| compound | theory | remark | thermodynamic threshold (T = 0 K) [eV] |
|---|---|---|---|
| gas-phase dissociative ionization e⁻ + AlH2(iBu) → AlH2⁺ + iBu + 2 e⁻ | r2SCAN-D4//ωB97X-D3(BJ) | not checked against measurements | 10.30 |
| gas-phase electron-impact dissociative ionization e + HfF$_{2}$Cl$_{2}$ → HfFCl$_{2}$⁺ + F + 2e | ωB97M-V//ωB97X-D3(BJ) | not checked against measurements | 14.74 |